First-principles data

DFT (r2SCAN) gives iridium copper boride (Ir₄CuB₃) in Pmmm, No. 47 a bulk modulus B0 of 282 GPa.